First-principles data

Within HSE06 on r²SCAN geometries, Lomer edge dislocation with an Co interstitial in Si (Fd-3m) (Burgers vector 1/2⟨110⟩, line along ⟨110⟩, glide plane (001), core structure: 5/7 ring, one defect per 15.4 Å of line) (remark: the same calculation in r2SCAN missed its lab check; the crystal between the cell's cores is strongly sheared) is found to have an Eb to the dislocation (Eb > 0 attractive), EF − E_VBM = 0.23 eV of 0.21 eV and an Eb to the dislocation (Eb > 0 attractive), EF − E_VBM = 0.93 eV of 0.31 eV.